Calculated properties

## gas-phase dissociative electron attachment e⁻ + GaMe2(OPh) → GaMe(OPh) + CH3⁻
B2GP-PLYP-D3(BJ)//ωB97X-D3(BJ) results
remark: not checked against measurements
thermochemical reaction threshold ΔE(0 K): 3.22 eV

## oxygen vacancy near the a-SiO₂/a-InGaZnO₄ interface (model 2), at a depth of 0.5 Å in amorphous InGaZnO₄ from interface 2, with 2 In and 1 Si nearest neighbors, E_F = E_VBM of a-InGaZnO₄, relative to molecular O₂
HISS results
remark: one site in one model; the defect moves or rebonds away from this site; not converged with the cell's size; a lower structure may be missing; not checked against measurements
defect formation energy E_f for q = +2: -2.11 eV

## H-passivated AlN(0001) (2×2) surface with N adatoms, reaction Al(CH3)3(g) + H* → Al(CH3)2* + CH4(g) (exchange with a surface group; the molecule's C atom bonds to the surface group's H atom, and the rest of the molecule stays on the surface) at a surface N adatom, surface supercell of 1.00 nm²
ωB97M-V//r2SCAN+rVV10 results
remark: not checked against measurements
E_ads before reaction (negative = bound): -1.89 eV
E(separated products) − E(separated reactants): -1.37 eV
product-complex energy relative to the separated reactants (products adsorbed, not yet desorbed): -1.60 eV
desorption energy of the volatile product: 0.23 eV

## wurtzite AlN alloyed with Gd at 41.7% of the cation sites, zero external stress, single Al₂₈Gd₂₀N₄₈ SQS cell, concerted ferroelectric switching via layered hexagonal geometry
r²SCAN results
remark: not checked against measurements
energy barrier for polarization reversal: 202.6 meV per formula unit
end-point energy difference of the switching path (final minus initial) at fixed dopant arrangement: -7.6 meV per formula unit

## single Co adatom on bare α-quartz SiO2(0001), closed by siloxane bridges
transition-state theory on PBEsol with r2SCAN+rVV10's prefactor results
remark: the same calculation in r2SCAN+rVV10 missed its lab check on barriers
site-to-site jump frequency per path along the easiest direction at 25 °C: 8.2e+10 s⁻¹

## single Rh adatom at an A-type step on Rh(111) with Ti in every other edge site
RPBE results
remark: the added element's arrangement is assumed
adsorption energy difference between the foot of the step and the terrace (step minus terrace, negative if the step is favored): -1.188 eV

## OH-terminated amorphous HfO₂ (6.7 OH nm⁻²), reaction [C5H13O2Si]* + HfCp(NMe2)3 → NMe2* + [C5H13O2Si]Hf(C5H5)(NMe2)2* (HfCp(NMe2)3 = (cyclopentadienyl)tris(dimethylamido)hafnium) at a full inhibitor layer of trimethoxy(propyl)silane (bound by Si(nPr)(OMe)3 + H* → SiC5H13O2* + CH4O; 2.5 per nm²), supercell area of 1.19 nm²
r2SCAN+rVV10 results
remark: not checked against measurements; from a constrained structure, not a true saddle; one patch of a glass that a learned potential made
apparent activation energy relative to the separated reactants: 2.28 eV
activation barrier from the adsorbed state: 2.99 eV

## bare Cu(111) slab, reaction C8H17S* → C8H17* + S* at a full inhibitor layer of 1-octanethiol (bound by OctSH → C8H17S* + ½ H2; 6.1 per nm²), supercell area of 1.48 nm²
r2SCAN+rVV10 results
remark: this method missed its lab check on layers' densities and losses; the products may lie far above their lowest places
ΔE_r (products adsorbed on the surface): 1.44 eV

## gas-phase dissociative ionization e⁻ + ScCl2(NHMe) → ScCl(NHMe) + Cl⁺ + 2 e⁻
CCSD(T)//ωB97X-D3(BJ) results
remark: not checked against measurements
thermochemical reaction threshold ΔE(0 K): 18.34 eV

## Rh(C₂H₄)/RhAl(110) with mixed Al/Rh termination
rev-vdW-DF2 results
shortest Rh–Al bond length between adsorbate and surface: 2.35 Å
minimum Rh(ads)-Rh(surf) bond distance: 2.76 Å
maximum Rh-C bond length within the adsorbate: 2.23 Å
maximum C-H bond length within the adsorbate: 1.10 Å
intramolecular C–C bond length of the adsorbed species: 1.40 Å

## gaseous BCl2(OtBu), name: (tert-butoxy)dichloroborane
PBE0-D3(BJ)//ωB97X-D3(BJ) results
remark: not checked against measurements; the ion is at best metastable; a dipole-bound anion wouldn't show in this basis
EA_adiab: -0.20 eV

## splitting of an AlBr adsorbate into aluminum and bromine adatoms on the Al₃Ta(110) face terminated by its aluminum layer
harmonic transition-state theory on r2SCAN+rVV10//rev-vdW-DF2 results
remark: the same calculation in rev-vdW-DF2 missed its lab check on barriers; the saddle is mainly another motion than the bond's breaking
base-10 logarithm of the per-site reverse rate constant in s⁻¹ at 300 °C and unit coverages: 8.2
reactive sticking coefficient at 300 °C (log10): 0.0

## the reactant complex of the gas-phase ligand exchange Al(CH3)3 + AlI3 → Al(CH3)2I + Al(CH3)I2, singlet
ωB97X-D3(BJ) results
distance between the Al and C atoms whose bond is broken in the reaction: 2.00 Å
Mayer bond order of the reaction's scissile Al–C bond: 0.88
distance between the Al and I atoms whose bond is broken in the reaction: 2.47 Å
Mayer bond order of the reaction's scissile Al–I bond: 1.16
r(Al–I) for the bond made in the reaction: 5.30 Å
MBO(Al–I) for the bond formed during the reaction: 0.00

## tricarbonyl(1,3-cyclohexadiene)ruthenium adsorbed on hydroxylated α-Al2O3(0001), with 15.3 bridging OH per nm², undissociated, 0.73 molecules/nm²
r2SCAN+rVV10 results
smallest interatomic distance between non-bonded adsorbate Ru and surface H atoms: 2.98 Å
largest Δd(Ru-C) on adsorption: 0.019 Å

## tantalum incorporated at one Si lattice site 4.5 Å beneath the IrSi(011) surface (Si-terminated), axes chosen so that b < a < c
BEEF-vdW on rescaled rev-vdW-DF2 geometries results
remark: the same calculation in rev-vdW-DF2 missed its lab check on pure metals; a whole plane shifted sideways, so it may depend on the slab's size
substitution energy E_sub (Ta on the Si site, elemental solid reference states): 1.10 eV

## fluorinated β-Ga₂O₃(010), θ(F) = 11.6 nm⁻², ligand transfer F* + Al(CH3)3 → CH3* + AlF(CH3)2, which hands CH3 to a top Ga atom (originally bonded to 3 F and 2 O), cell area 1.37 nm²
ωB97M-V//r2SCAN+rVV10 results
remark: r2SCAN+rVV10 missed its lab check on barriers; a ligand has nearly transferred in the adsorbed state; the saddle may be that of another motion; the surface is metastable, as it has a lower form
activation energy from the adsorbed state: 0.18 eV

## a-Al₂O₃/a-SiO₂ interface with a nearby oxygen vacancy, 2.6 Å deep in the a-Al₂O₃ layer measured from interface 1, bonded to 3 Al
HSE06 results
remark: one site in one model; one charge is only metastable; the glass itself may hold the carrier; this method missed its lab check
(0/-1) charge transition level above the VBM of amorphous Al₂O₃: 5.98 eV
thermodynamic transition level (0/-1), energy below the conduction band minimum of amorphous Al₂O₃: -0.55 eV
(0/-1) charge transition level above the VBM of amorphous SiO₂: 6.50 eV
thermodynamic transition level (0/-1), energy below the conduction band minimum of amorphous SiO₂: 0.97 eV

## bare Ru(0001) slab, dicarbonyl(cyclopentadienyl)cobalt adsorbed on a full inhibitor layer of acetylacetone (enol) (bound by Hacac → C5H7O2* + ½ H2; 2.5 per nm²), less one molecule per cell,, supercell area of 1.57 nm²
transition-state theory on optB88-vdW//r2SCAN+rVV10 results
remark: not checked against measurements; with estimated vibrations
molecular desorption activation energy from the local Arrhenius slope at 250 °C: 0.79 eV
common logarithm of k_des in s⁻¹ for the molecularly adsorbed species leaving intact at 150 °C: 7.8
common logarithm of k_des in s⁻¹ for the molecularly adsorbed species leaving intact at 250 °C: 9.6
common logarithm of k_des in s⁻¹ for the molecularly adsorbed species leaving intact at 350 °C: 10.8

## diamond (C), substitutional Au atom, lowest formation energy configuration for each q
DD-r2SCAN results
remark: the spin is unsure
lowest principal elastic dipole moment at charge +1 and E_F = E_v (positive sign: defect expands the lattice): 34.4 eV
middle eigenvalue of the elastic dipole tensor, charge state +1, E_F at the valence band maximum (positive for lattice expansion): 48.8 eV
most positive principal value of the elastic dipole tensor for charge state +1, Fermi level pinned at the VBM (positive for an expansive defect): 48.8 eV

## amorphous In-Zn mixed oxide with a molar In-to-Zn ratio of 1:2, O atom (bonded to 2 In and 2 Zn; 2.70 Å from the defect) at an O vacancy holding two H (charge 0; as two H on metals; the missing O was bonded to 2 In and 2 Zn; nearest metals Zn at 1.9 Å, In at 2.1 Å, In at 2.2 Å, Zn at 3.0 Å and Zn at 3.3 Å)
HSE06 on r2SCAN geometries results
remark: such values missed their lab check; a learned potential made the glass
¹⁷O quadrupole coupling C_Q (eQV_zz/h): 2.67 MHz

## single Pd atom on suspended graphene with one C vacancy and N substituted at all 3 rim sites
HSE06+rVV10 on r2SCAN+rVV10 geometries results
remark: not checked against measurements
activation energy for penetration of the sheet from the site where it lands: 3.07 eV

## amorphous In-Ga mixed oxide with a molar In-to-Ga ratio of 1:2, O atom (bonded to 2 In and 1 Ga; to 2 In and 2 Ga without the defect; 3.42 Å from the defect) at an O vacancy (charge +2; the missing O was bonded to 1 In and 2 Ga; nearest metals In at 1.9 Å, Ga at 2.0 Å, Ga at 2.1 Å, In at 3.3 Å and In at 3.4 Å)
HSE06 on r2SCAN geometries results
remark: such values missed their lab check; a learned potential made the glass; includes a lasting rearrangement of the glass
¹⁷O quadrupole coupling C_Q (eQV_zz/h): 3.80 MHz

## OH-terminated hexagonal La₂O₃(0001) at a coverage of 10.0 OH nm⁻², reaction HfCl4 → HfCl3* + Cl*, supercell area of 1.20 nm²
optB88-vdW//r2SCAN+rVV10 results
remark: r2SCAN+rVV10 missed its lab check on barriers; includes a rearrangement of the surface; other bonds change too; the slab has a lower form; the surface has many forms, and lower ones may exist
activation barrier from the adsorbed state: 0.73 eV

## atomic Br adsorbed on bare Co(0001), coverage 1.19 per nm²
rev-vdW-DF2 results
shortest bond from adsorbate Br to surface Co: 2.47 Å

## HBr on clean GaAs(110), undissociated, 0.74 molecules/nm²
rev-vdW-DF2//r2SCAN+rVV10 results
remark: the same calculation in r2SCAN+rVV10 missed its lab check; at best metastable, as a reacted form is lower in r2SCAN+rVV10
E_ads (negative for stable adsorption): -0.31 eV

## asymmetric Σ75 boundary between bcc Mo grains with (3 4̄ 0) and (2 1̄1 10) boundary planes, misorientation 52.2°, with an interstitial C atom, rank 42 among 140 sites, lowest MLIP energy first, solute density 0.67 nm⁻²
PBEsol results
remark: not checked against measurements
solute energy relative to that at its most favourable site in bulk Mo (negative values indicate a segregation tendency): -1.45 eV

## gas-phase dissociative electron attachment e⁻ + WCl5(PMe3) → WCl5⁻ + PMe3
PBE0-D3(BJ)//ωB97X-D3(BJ) results
remark: not checked against measurements
thermochemical reaction threshold ΔE(0 K): -1.66 eV

## 4H-SiC, pair made of N incorporated on the C sublattice and As incorporated on the Si sublattice, 4H polytype, charge +1, spin 1/2, on the hexagonal site of C and the quasi-cubic site of Si, about Cs symmetry, nucleus: Si with 4 C at 1.88 Å, 3.03 Å from the atom with the most spin
r2SCAN on HSE06 geometries results
net spin within the atom's Voronoi cell: 0.020 electrons

## antipolar orthorhombic Pbca ZrO₂ with cation fractions of 3.12% lutetium and 3.12% tantalum, stress-free, Zr₃₀LuTaO₆₄ SQS supercell, one configuration
PBEsol results
remark: not checked against measurements
relative energy (polar Pca2_1 phase = 0): -11.8 meV per formula unit

## the reaction CH2NH2* → CH2* + NH2* on θ-CuAl2(001)
non-spin-polarized r2SCAN+rVV10//rev-vdW-DF2 results
remark: the same calculation in rev-vdW-DF2 missed its lab check; these minima needn't be the lowest
intrinsic forward barrier from the minimum immediately before the transition state: 1.264 eV
transition-state energy relative to the local minimum just after it on the reaction path: 2.393 eV

## P21/c monoclinic phase of ZrO₂ with C dopants occupying 3.12% of cation sites, stress-free, Zr₃₁CO₆₄ SQS supercell, one configuration
LDA results
remark: not checked against measurements
relative energy (polar Pca2_1 phase = 0): -40.5 meV per formula unit

## amorphous InGaZnO_x (In/Ga/Zn molar ratio 3/1/1), In atom (neighbours O at 1.98, 2.04, 2.09 and 2.10 Å; nearest metal In at 3.06 Å; 2.56 Å from the defect) at an O vacancy (charge +1; the missing O was bonded to 4 In; nearest metals In at 2.1 Å, In at 2.2 Å, In at 2.6 Å, In at 2.6 Å and In at 3.7 Å)
LAK on r2SCAN geometries results
remark: not checked against measurements; a learned potential made the glass; the structure isn't a minimum in HSE06; it may ionize in a larger cell; the isotropic part lacks core polarization; this form is never the stable one in HSE06
¹¹⁵In hyperfine tensor average (A_xx + A_yy + A_zz)/3: 86.0 MHz
¹¹⁵In HFCC (smallest-magnitude principal component): 85.0 MHz
intermediate-magnitude principal value of the ¹¹⁵In hyperfine tensor: 86.0 MHz
largest-magnitude eigenvalue of the In-115 hyperfine matrix: 88.0 MHz